RPBE//rev-vdW-DF2 run on reaction HCl* → Cl* + H* on Ni/Si-terminated NiSi(111) precovered with 3.5 Cl per nm², periodic surface cell of 1.16 square nanometres (remark: not checked against measurements; the layer rearranges into a higher form than its reference, and a lower one may exist) finished: reaction energy for separately adsorbed reactants and products = -0.66 eV
ωB97M-V//r2SCAN+rVV10 run on pyrrole adsorbed on hydroxylated anatase TiO2(001), with 4.7 terminal OH per nm², coverage 0.78 per nm², intact (remark: not checked against measurements; the real surface's reconstruction is left out) finished: adsorption energy (negative if bound) = -0.72 eV
transition-state theory on RPBE//r2SCAN+rVV10 run on clean Si(001)-(2×1) surface with Ge as the topmost atomic layer, reaction S (adatom) + Ge (top layer) → S (top layer) + Ge (adatom) (an adatom's exchange into the top layer), 2.36 nm² simulation cell (remark: not checked against measurements; a spin crossing wasn't calculated; its electronic state is in doubt) finished: log10(k/s⁻¹) at 400 °C = 6.4, log10(k/s⁻¹) at 600 °C = 8.0, log10(k/s⁻¹) at 800 °C = 9.0, log10(k/s⁻¹) at 1000 °C = 9.6
HSE06 on r2SCAN geometries run on amorphous In-Zn oxide (In:Zn = 1:3), O atom (bonded to 1 In and 3 Zn; 3.88 Å from the defect) at an O vacancy holding two H (charge +2; as one H on metal and a hydroxyl; the missing O was bonded to 3 In and 1 Zn; nearest metals Zn at 2.1 Å, In at 2.1 Å, In at 2.2 Å, In at 2.7 Å and Zn at 2.8 Å) (remark: such values missed their lab check; a learned potential made the glass) finished: ¹⁷O quadrupole coupling constant (C_Q) = -3.01 MHz
r2SCAN meta-GGA run on amorphous phase of In-Ga-Zn-O with 4:2:3 cation stoichiometry, O atom (bonded to 3 In; 2.57 Å from the defect) at interstitial H (charge -1; as a hydroxyl; nearest metals In at 2.3 Å, In at 2.5 Å, Zn at 2.5 Å, In at 2.6 Å and In at 2.8 Å) (remark: such values missed their lab check; a learned potential made the glass; metals trap two of the electrons, and in HSE06 such forms are almost never as stable as charge +1) finished: ¹⁷O quadrupole coupling constant (C_Q) = 3.97 MHz, EFG tensor asymmetry = 0.12
PBEsol ΔSCF on r2SCAN+rVV10 geometries run on bare TiSi2 (001) substrate (C54 phase), Si atom (in H7NSi3; bonded to 2 H and N, and to Si and Ti of the surface) of reacted trisilylamine (split into H8NSi3 (on Si and Ti) and H (on Si and Ti)), adsorbed at a surface density of 0.64 × 10¹⁴ per cm² (remark: its lab check passed, but had no case like this; the thin slab distorts; the surface is metastable, as it has a lower form; other products may be lower) finished: Si 2p3/2 XPS peak position on a Fermi-referenced binding-energy scale calibrated with one measured line = 100.62 eV, ΔE_B(Si 2p3/2) relative to the substrate line = 1.46 eV
HSE06//r2SCAN+rVV10 run on diamond(100) slab with H surface coverage of 4.0 atoms per square nanometre, built from the bare (2×1) surface with symmetric dimers, removal of one surface atom as CH4(g), in-plane supercell area: 1.01 nm2 (remark: not checked against measurements; an upper bound; r2SCAN+rVV10's magnetism here may be an artefact) finished: lowest removal energy found among the sites, with any ligands supplied by the surface = 9.77 eV
r2SCAN+rVV10 run on α-cristobalite SiO2(101) surface with a single-silanol density of 4.9 nm⁻², reaction O-Ta(NMe2)4* + H → O-Ta(NMe2)3* + HNMe2 (ligand's removal by a hydrogen atom; following O-H* + Ta(NMe2)5 → O-Ta(NMe2)4* + HNMe2; the grafted Ta is bonded to one O of the surface), 1.63 nm² simulation cell (remark: other bonds change too) finished: zero-point vibrational contribution to the energy of reaction, from isolated reactants to isolated products = 0.28 eV
optB88-vdW//rev-vdW-DF2 run on C2H6 on Al-terminated γ-TiAl(110) (remark: the same calculation in rev-vdW-DF2 missed its lab check on binding energies) finished: G_ads (harmonic), 10 Pa, 200 °C = 0.70 eV, G_ads (harmonic), 10 Pa, 300 °C = 0.88 eV, G_ads (harmonic), 10 Pa, 400 °C = 1.06 eV
one-shot HSE06 on r2SCAN+rVV10 orbitals and geometries run on free-standing rock-salt (Fm-3m) MgO(100) slab with 8 cation layers, 2 by 2 cell, each surface having taken up 1 H2O for every 35 Å² (remark: this method missed its lab check; sensitive to the arrangement of H; the k-mesh can miss a band edge) finished: ionisation energy from the bulk band edge (mean of both faces) = 6.33 eV
transition-state theory on HSE06-D3(BJ)//r2SCAN+rVV10 run on unmodified (001) face of monoclinic-phase HfO2, etch step CH2F2(g) → CH2F (on 1 Hf and 1 O) + F (on 2 Hf) (CH2F2 breaking its C-F bond), in-plane supercell area: 1.06 nm2 (remark: not checked against measurements; the surface is metastable, as it has a lower form) finished: log10(rate/s⁻¹) per free site, from the gas at 1 Torr and 25 °C = -8.3, log10(rate/s⁻¹) per free site, from the gas at 1 Torr and 250 °C = -4.2, log10(rate/s⁻¹) per free site, from the gas at 1 Torr and 600 °C = -1.7, log10 of the rate constant (s⁻¹) from the adsorbed state at 25 °C = -7.3, log10 of the rate constant (s⁻¹) from the adsorbed state at 250 °C = 1.1, log10 of the rate constant (s⁻¹) from the adsorbed state at 600 °C = 5.6
DFT-LDA run on polar Pca2₁ phase of ZrO2 with 6.25 cat.% Pb and compensating vacancies on 3.12% of O sites, fully relaxed, one Zr30Pb2O62 special quasirandom structure (SQS), single-domain, x_1 along the long axis and x_3 along P, with P referenced to fluorite (remark: not checked against measurements) finished: piezoelectric strain coefficient d33 = -3.3 pm/V, piezoelectric strain coefficient d31 = -0.8 pm/V, piezoelectric strain coefficient d32 = -4.5 pm/V, piezoelectric strain coefficient d15 = -1.7 pm/V, piezoelectric strain coefficient d24 = 8.7 pm/V, thin-film piezoelectric coefficient d33,f along c, substrate-clamped = -5.08 pm/V
ωB97M-V//ωB97X-D3(BJ) run on gaseous B(CH2)(CH3)2 finished: spin multiplicity of the ground state = 2
r2SCAN+rVV10 run on AlN (wurtzite), Ca content 4.17% and Hf content 4.17% of cation sites, zero stress, single Al44Ca2Hf2N48 SQS, lowest-energy unconstrained switching path found, 48 f.u. reversed (remark: not checked against measurements) finished: polarisation switching barrier = 79.5 meV per formula unit
r2SCAN+rVV10//rev-vdW-DF2 run on an adlayer of NH on Al-terminated θ-CuAl2(001), 1.46 nm² cell (remark: not checked against measurements; the surface itself rearranges; lies above a mixture of thinner and denser layers in rev-vdW-DF2) finished: adlayer formation energy per adsorbate at 6.8/nm², with gaseous NH3 and H2 as reference states = -1.41 eV
PBE0-D3(BJ)//ωB97X-D3(BJ) run on the gas-phase ligand exchange Al(CH3CH(CH3)O)(CH3)2 + SiH2Cl2 → Al(CH3CH(CH3)O)(CH3)Cl + SiH2ClCH3 (remark: not checked against measurements) finished: enthalpy of activation at 298 K (singlet pathway, from separated reactants) = 55.4 kJ mol⁻¹
r2SCAN meta-GGA run on amorphous InGaZnO4 (a-InGaZnO4), Ga atom (neighbours O at 1.79, 1.84, 1.87 and 1.92 Å; nearest metal Ga at 3.16 Å; 2.33 Å from the defect) at interstitial H (charge +1; as a hydroxyl; nearest metals Ga at 2.3 Å, In at 2.7 Å, In at 2.8 Å, Ga at 2.8 Å and In at 3.0 Å) (remark: such values missed their lab check; a learned potential made the glass; the sign means little, as η is near 1) finished: ⁷¹Ga NMR quadrupolar coupling parameter C_Q = -17.3 MHz, EFG tensor asymmetry = 0.98
HSE06 hybrid DFT run on a Si vacancy near the interface of SiO2 on the polar faces of 4H-SiC, 1.3 Å into the 4H-SiC from interface 2, the C face, (000-1), of 4H-SiC against SiO2, at a site bonded to 4 C (remark: one site in one model; the defect moves or rebonds away from this site; this method missed its lab check) finished: E_opt(+2 → +1) above E_V of 4H-SiC = 1.63 eV, lattice relaxation energy following the vertical +2 → +1 transition = 0.43 eV, E_opt(+1 → +2) above E_V of 4H-SiC = 0.74 eV, lattice relaxation energy following the vertical +1 → +2 transition = 0.45 eV, mass-weighted atomic displacement on charge capture or emission, ΔQ (+2/+1) = 0.8 amu^½ Å
rev-vdW-DF2 run on pseudomorphic Cu overlayer on Ni(110) (remark: the same calculation in r2SCAN+rVV10 missed its lab check on wetting; the program warned about an electronic state) finished: E_buried − E_overlayer per film atom, for the first monolayer under the top substrate layer = 0.42 eV
PBEsol on r2SCAN geometries run on interstitial Al in a-SiCN:H with 21 at.% H, net charge 0, mean of per-cell minimum-energy sites (remark: not checked against measurements; the glass is a bond-switching model; the guest binds to a flaw of the glass in some cells; an electronic state is unsure) finished: formation energy with μ_Al = E(bulk Al) = -1.81 eV, solution energy referenced to the isolated Al atom = -5.62 eV
DFT (PBEsol) run on t-phase ZrO2 (space group P42/nmc) with 6.25 cation% Si, coherent with the (111) plane of the polar phase at +2% biaxial strain, in its own most stable orientation, one SQS supercell (Zr30Si2O64) (remark: not checked against measurements; the tetragonal cell is distorted, and is tetragonal only on average) finished: average high-frequency dielectric constant ε_∞ = 5.37
rev-vdW-DF2//r2SCAN+rVV10 run on clean TiN (100) facet, reaction Ru(PhEt)(Et-chd) → Ru(PhEt)* + Et-chd* (Ru(PhEt)(Et-chd) = (1-ethyl-1,4-cyclohexadiene)(ethylbenzene)ruthenium) at a full inhibitor layer of 3-hexyne (bound by hexyne → C6H9* + ½ H2; 2.8 per nm²), less one molecule per cell,, 1.78 nm² periodic slab model (remark: not checked against measurements) finished: reaction energy with the products still adsorbed, referenced to the separated reactants = -1.08 eV
r2SCAN+rVV10 run on wurtzite AlN with Lu on 16.7% of the cation sites, (0001) film at -2% biaxial strain, one quasi-random Al40Lu8N48 cell (remark: this method missed its lab check) finished: thickness-extensional coupling factor squared, k_t² = 5.8 %
HSE06 ΔSCF on r2SCAN geometries run on amorphous phase of In-Ga-Zn-O with 2:1:1 cation stoichiometry, O atom (of a hydroxyl; neighbours In at 2.24 Å (which has 6 O), In at 2.39 Å (5 O), In at 2.44 Å (6 O); H at 0.993 Å; 0.99 Å from the defect) at interstitial H (charge -1; as a hydroxyl; nearest metals In at 2.5 Å, In at 2.7 Å, Zn at 2.8 Å, Zn at 2.8 Å and In at 2.9 Å) (remark: a learned potential made the glass; the structure isn't a minimum in HSE06; metals trap two of the electrons, and in HSE06 such forms are almost never as stable as charge +1; includes a lasting rearrangement of the glass; without the cell's charged background, about 0.2 eV higher per unit of positive charge) finished: O 1s core-level shift (CLS) from the mean O binding energy in the pristine film = 1.21 eV